{"formula": "MoO2Br2 adsorbed on Mo(110) precovered with 14.3 Zn per nm²", "case": "1.12 nm² cell", "xc": "r2SCAN+rVV10//rev-vdW-DF2", "remark": "the same calculation in rev-vdW-DF2 missed its lab check on clean surfaces; it may split as it lands", "adsorption energy penalty vs. the clean surface (positive = weaker binding) [eV]": 4.22}
{"formula": "NH2NH(ad) on a Ru(0001) slab preloaded with 1.9 C5H4Et groups per nm²", "case": "surface cell area 1.59 nm²", "xc": "rev-vdW-DF2", "remark": "this method missed its lab check on clean surfaces; the clean surface's cell may differ in width", "adsorption energy penalty vs. the clean surface (positive = weaker binding) [eV]": 0.41}